r2SCAN+rVV10 run on β-KP2SbSe6 in P21, strontium atom occupying a potassium lattice site, 1-in-4 replacement (remark: doubtful: it includes the strain energy of another functional's geometry) finished: substitution energy E_sub = -1.2 eV
MACE-MPA-0+D3(BJ) (machine-learned potential) run on HfSnS2Se2 in C2/m, P substituting for S (next to 3 Sn), 1 in 8 finished: substitution energy E_sub = 1.9 eV
DFT (r2SCAN) run on chalcopyrite CuGaTe2 finished: atomic volume = 27 Å³/atom
hybrid DFT (HSE06) run on Cu4TiTe4 in I-42m, neutral antisite copper on the titanium sublattice, 36-atom supercell, elemental reference states (remark: doubtful: it includes the strain energy of another functional's geometry) finished: ΔEf = 3.5 eV
DFT (PBEsol) run on BaMgAg2In2 in C2/m, strontium atom occupying a barium lattice site, 1-in-4 replacement finished: average DOS within approximately ±0.4 eV of the Fermi level = 0.493 states/eV per atom
rev-vdW-DF2 run on A15 V3Si in Pm-3n, molybdenum atom occupying a silicon lattice site, 1-in-8 replacement (remark: doubtful: it includes the strain energy of another functional's geometry) finished: substitution energy E_sub = 1.5 eV
PBEsol+DMFT run on TiGe2, (0001) slab, thickness ≈ 11 Å finished: largest screened d-shell local moment in the paramagnetic phase = 0.204 μB, maximum instantaneous local moment of a d shell = 1.672 μB, QP mass enhancement = 1.131
DFT (PBEsol) run on Ge2SeTe in Cm, (010) surface, 8.1 Å film finished: γ_surf = 0.3 J/m^2
SevenNet-l3i5 (machine-learned potential) run on NbW2Cu2Al4 in C2/m (remark: doubtful: the cell and its end members may not have kept one structure) finished: W3Cu2Al4–Nb3Cu2Al4 mixing energy (C2/m endmembers as reference) = 15.39 meV per atom
PET-OMat-S (machine-learned potential) run on RuRh2Co2Al5 in Cm finished: arithmetic mean of the Voigt and Reuss shear moduli = 110.5 GPa, modulus of elasticity (Hill average) = 276.8 GPa, Poisson's ratio (Voigt–Reuss–Hill average) = 0.252, longitudinal acoustic velocity (polycrystalline average) = 6.771 km s⁻¹, aggregate shear-wave velocity VS = 3.897 km s⁻¹, θD^el = 551.2 K
DFT (r2SCAN) run on Au3Zn13 in Amm2 finished: average DOS within approximately ±0.4 eV of the Fermi level = 0.293 states/eV per atom
HSEsol+SOC run on RbAgF2 in R-3m finished: calculated smallest direct gap = 5.241 eV, direction-averaged hole mass mh (harmonic mean) = 4.136 m_0